Computed values

the study of a defect (r2SCAN+rVV10, against HSE06's band edges, with one trapped carrier's self-interaction removed) gives a copper-on-scandium substitution in orthorhombic Ba-Sc-Bi compound Ba<sub>3</sub>ScBi<sub>3</sub> [Cmce] a defect formation energy for a midgap Fermi level, minimized over the allowed atomic chemical potentials of 1.17 eV and a mid-gap defect formation energy minimised over sites and allowed chemical potentials of 1.17 eV.
r2SCAN meta-GGA predicts that orthorhombic Pr<sub>2</sub>Zn<sub>3</sub>Ge<sub>6</sub> (praseodymium zinc germanide) [Cmcm] has a crystallographic density D<sub>x</sub> of 6.92 g/cm³, a formation energy with respect to competing phases of 4 meV per atom and a density of states at the Fermi level of 0.20 per eV per atom.
r2SCAN+rVV10 gives the (110) surface of cubic SrZrO3 [Pm-3m] (remark: may be polar) a surface energy γ of 3.82 J/m^2.
r2SCAN+rVV10 gives a (010)-oriented surface of orthorhombic La-Mg-Ga compound LaMg<sub>5</sub>Ga<sub>2</sub> [Amm2] a work function of 3.16 eV.
r2SCAN meta-GGA predicts that Gd2NBr3 [P-1] has a crystallographic density D<sub>x</sub> of 5.78 g/cm³, a formation energy with respect to competing phases of -60 meV per atom and a cohesive energy of 4.90 eV atom⁻¹.
DD-r2SCANH with spin-orbit coupling gives monoclinic Sc<sub>2</sub>SnO<sub>5</sub> (scandium tin oxide) [C2/c] a bandgap difference (lowest direct − fundamental, DD-r2SCANH) of 0.00 eV.
r2SCAN meta-GGA gives Mg2GeN2 [P42/mbc] a modulus of rigidity (G) of 82 GPa and an E-modulus of 197 GPa.
r2SCAN meta-GGA gives orthorhombic KTiTaO<sub>5</sub> (potassium titanium tantalum oxide) [Pnma] a bulk modulus K of 79 GPa.
HSEsol predicts that tetragonal GaRhSb<sub>16</sub>Si<sub>6</sub>Zn<sub>8</sub> [I-4] (ISPIN = 1) has a formation energy of -0.02 eV atom⁻¹.
r2SCAN+rVV10 gives a neutral selenium vacancy defect in orthorhombic Cd<sub>4</sub>SeTe<sub>3</sub> [Pmm2] a net magnetic moment of the vacancy supercell relative to the pristine supercell of 0.00 μ_B.
r2SCAN meta-GGA gives a (110)-oriented surface of HT-clinoenstatite MgO<sub>3</sub>Si a semilocal EA of 2.42 eV and an E<sub>vac</sub> − E<sub>VBM</sub> (semilocal DFT) of 7.90 eV.
r2SCAN meta-GGA predicts that a (311)-oriented surface of cubic Hf-Pd-Cu-In compound HfPdCuIn [F-43m] has a surface energy γ of 1.79 J/m^2.
r2SCAN meta-GGA gives cubic Zr-Pd-Bi compound ZrPd<sub>6</sub>Bi [Fm-3m] a bulk modulus K of 163 GPa.
r2SCAN meta-GGA predicts that the (111) surface of Sc2GaAs [Cmcm] (remark: on (111), with the saddle 0.01 eV below the gas) has a r2SCAN E<sub>act</sub> for surface dissociation of H<sub>2</sub> (gas-phase initial state) of 0 eV.
r2SCAN+rVV10 gives orthorhombic Sr<sub>3</sub>Pd<sub>4</sub>Sb<sub>4</sub> (strontium palladium antimonide) [Immm] a formation energy of -0.92 eV atom⁻¹.
r2SCAN+rVV10 predicts that a (001)-oriented surface of orthorhombic Er<sub>6</sub>CoTe<sub>2</sub> (erbium cobalt telluride) [Amm2] has a surface energy γ of 1.03 J/m^2.
r2SCAN+D4 predicts that Y6C2N [C2/m] has an exfoliation energy normalised by in-plane area of 115.1 meV/Å² and an E<sub>exf</sub> (no vdW term) of 106.54 meV/Å².
r2SCAN meta-GGA gives rhombohedral Al<sub>4</sub>As<sub>4</sub>CdS [R3m] an ε<sub>elec</sub> from r2SCAN of 7.67.
r2SCAN+rVV10 gives a (100)-oriented surface of cubic CdUF<sub>6</sub> (cadmium uranium fluoride) [Fm-3m] a surface energy γ of 0.31 J/m^2.
r2SCAN0 predicts that Ba16RhZr7O32 [P4/mmm] has a formation energy of -3.27 eV atom⁻¹.
r2SCAN+rVV10 gives tetragonal Ba-Ni-Zn compound BaNi<sub>2</sub>Zn<sub>9</sub> [I4<sub>1</sub>/amd] an elongation of the equilibrium crystal habit of 1, a Wulff shape flatness of 1.01, a fractional area of the dominant set of symmetry-equivalent faces on the Wulff polyhedron of 22 %, an average surface energy γ<sub>avg</sub> of the Wulff particle of 1.29 J/m^2, a formation energy ΔE<sub>f</sub> for a 5 nm crystallite of -0.066 eV atom⁻¹ and a particle sphericity from the Wulff construction of 0.98.
r2SCAN meta-GGA gives monoclinic KCu<sub>3</sub>ZnAs<sub>2</sub> (potassium copper zinc arsenide) [P2/m] a crystallographic density D<sub>x</sub> of 5.75 g/cm³, a formation energy with respect to competing phases of 44 meV per atom, a cohesive energy of 3.06 eV atom⁻¹ and a density of states at the Fermi level of 0.15 per eV per atom.
r2SCAN meta-GGA gives trigonal Nb<sub>2</sub>CH<sub>2</sub> [P-3m1] a contribution of {0001} to the surface area of the equilibrium crystal shape (ECS) of 32.3 %.
r2SCAN+DMFT at 300 K with U = 6.6 eV and a fixed double counting gives tetragonal Fe<sub>5</sub>B<sub>3</sub> (iron boride) [I4/mcm] (u: 6.6, double counting: fixed, kelvin: 300) a percentage of magnetic-ion-derived states at the poorer edge of the DMFT gap E<sub>g</sub>, reported as 0 if E<sub>g</sub> is zero or set by a wide band of 0.00 %.